First-principles data

SiF(CH3)3* on Pt(111); r2SCAN+rVV10//rev-vdW-DF2 (remark: the same calculation in rev-vdW-DF2 missed its lab check); E_ad (negative = bound): -0.61 eV; ΔE_form (ref. CH4(g), SiH4(g), HF(g), H2(g)): -1.35 eV
4H-SiC (space group P63mc, hexagonal), aluminum at an interstitial site (Al_{i}), 4H, q = +3, n_def = 1×10²⁰ cm⁻³, T = 300 K, RTA without phonon-carrier scattering; HSE06 (partly with r2SCAN force constants) + T-matrix and Boltzmann transport (remark: the same calculation in r2SCAN missed its lab check on dopants that give free carriers; the defect's scattering is probably a little low); phonon frequency at 50% thermal conductivity accumulation: 3.6 THz; Λ_ph at 50% cumulative κ_ph: 1300 nm
chlorine-modified amorphous Al2O3 (bare starting surface, 0.9 substitutions/nm², each replacing one O with 2 Cl), in-plane supercell area: 1.11 nm2; RPBE//r2SCAN+rVV10 (remark: a rebuilt layer, which a real surface needn't reach; one patch of a glass that a learned potential made); change in vacuum level on surface modification, aligned to the potential in the slab interior: 0.66 eV
a-InGaZnO4 model prepared by cooling at 270 K/ps, Ga atom (bonded to 5 O; 3.12 Å from the defect) at interstitial H (charge -1; as a hydroxyl; nearest metals In at 2.6 Å, In at 2.7 Å, Ga at 2.8 Å, In at 2.8 Å and In at 3.0 Å); DFT-r2SCAN (remark: not checked against measurements; a learned potential made the glass; metals trap two of the electrons, and in HSE06 such forms are almost never as stable as charge +1; includes a lasting rearrangement of the glass; without the cell's charged background, about 0.2 eV higher per unit of positive charge; with the core hole its sign may differ); Ga 1s BE shift (initial state only) vs. mean Ga BE of the defect-free film: 0.10 eV; initial-state gallium 1s core-electron binding energy minus that of the same atom without the defect: 0.21 eV
gaseous BMe(OH2), name: aqua(methyl)boron; binary-encounter-Bethe (BEB) theory on Hartree-Fock orbitals with an ωB97M-V threshold (remark: not checked against measurements); total electron impact ionisation cross-section at 70 eV: 7.35 Å²; total electron impact ionisation cross-section at 100 eV: 7.20 Å²; total electron impact ionisation cross-section at 200 eV: 5.77 Å²; total electron impact ionisation cross-section at 500 eV: 3.42 Å²; total electron impact ionisation cross-section at 1000 eV: 2.08 Å²
NiSi(010) (clean surface, Pnma indexing, b = shortest axis), surface Si atom (bonded to 4 Ni and Si, and to C of the adsorbate; 0.2 Å above the adsorbate-free surface's top heavy atom; one of 2 alike) beside reacted InMe3 (split into CH3In (on Ni and Si) and 2 × CH3 (on Si)), 0.89 nm⁻² coverage; r2SCAN ΔSCF on r2SCAN+rVV10 geometries (remark: its lab check passed, but had no case like this; the thin slab distorts; the surface is metastable, as it has a lower form; other products may be lower); Si 2p3/2 XPS peak position on a Fermi-referenced binding-energy scale calibrated with one measured line: 99.20 eV; Si 2p3/2 relative binding energy (substrate line set to zero): -0.36 eV; Si 2p3/2 CLS in the initial-state approximation, relative to the substrate peak: -0.46 eV; final-state contribution to the Si 2p3/2 core-level shift relative to the substrate peak: 0.10 eV
amorphous multicomponent oxide with In, Ga and Zn cations in a mole ratio of 1:1:4, O atom (bonded to 2 Ga and 2 Zn; to 1 Ga and 3 Zn without the defect; 2.40 Å from the defect) at an O vacancy holding one H (charge +1; as H on metal; the missing O was bonded to 1 Ga and 3 Zn; nearest metals Ga at 1.7 Å, Zn at 1.9 Å, Zn at 2.5 Å, Zn at 2.6 Å and Zn at 3.2 Å); DFT-r2SCAN (remark: not checked against measurements; a learned potential made the glass; includes a lasting rearrangement of the glass; without the cell's charged background, about 0.2 eV higher per unit of positive charge; with the core hole its sign may differ); O 1s BE shift (initial state only) vs. mean O BE of the defect-free film: 0.07 eV; initial-state oxygen 1s core-electron binding energy minus that of the same atom without the defect: 0.20 eV
α-PbO2-type TiO2 with 1 La for Ti and 1 Ta for Ti in 16 formula units, lowest arrangement found, stress-free; DFT (LDA) (remark: the same calculation in r2SCAN+rVV10 missed its lab check; the rutile cell is partly reconstructed; the rutile cell can't hold a distortion that may lower it; the α-PbO2-type cell is partly reconstructed; these methods wrongly put other TiO2 phases below rutile; the α-PbO2-type cell's phonons weren't tested); E − E_rutile: -80.4 meV per formula unit
clean Ru(0001), one impact of a neutral 25 eV Cl atom, at normal incidence, aiming point 0.1 Å from the highest Ru atom, line of incidence 0.10 Å from surface Ru and 1.48 Å from Ru at a depth of 2.0 Å, substrate at 0 K, depths relative to the highest substrate atom, positive into the substrate; r2SCAN molecular dynamics (remark: one trajectory, not a mean); kinetic energy carried by the projectile 38.6 fs into the trajectory: 7.82 eV
NH2- and NH-covered beta-phase Si3N4(0001) (6.0 and 6.0 per nm², respectively), Ru atom (in C5H5Ru; bonded to 5 C, and to 2 N of the surface) of the adsorbed product of the step N-H* + RuCp2 → N-Ru(C5H5)* + CpH, 0.67 nm⁻² coverage; HSE06 ΔSCF on r2SCAN+rVV10 geometries (remark: not checked against measurements; the product may have lower forms; less sure for a transition metal in a compound); core-level Ru 3d5/2 binding-energy shift (relative to Ru bonded to 10 C in gaseous RuCp2): -1.30 eV
R-stacked bilayer WS2 sliding from the AbA BcB to the AbA CaC configuration, biaxial strain of +4%, stacking sequence read from the bottom up, capital letters denote anions; optB86b-vdW (remark: not checked against measurements; sensitive to the choice of valence shells); shear domain wall energy (Frenkel-Kontorova model): 0.898 eV/nm; energy per unit length of a tensile strain soliton (FK model): 1.434 eV/nm; tensile soliton width (Frenkel-Kontorova model): 5.94 nm
2H-AlN, carbon–vacancy defect pair (C_{N}–v_{N}), charge +3, spin 1/2, about Cs symmetry, nucleus: N with 4 Al at 1.80 to 1.92 Å, 3.1 Å from the atom with the most spin, mean of 2 alike; DFT-HSE06; ¹⁴N isotropic hyperfine coupling constant: 0.22 MHz; axial part b of the ¹⁴N hyperfine interaction (A∥ = a_iso + 2b): 0.91 MHz; ¹⁴N nuclear quadrupole coupling constant: -0.43 MHz; asymmetry of the EFG tensor: 0.78; Voronoi spin population of the atom: 0.013 electrons; p contribution to the site's PAW-sphere spin magnetisation: 0.010 electrons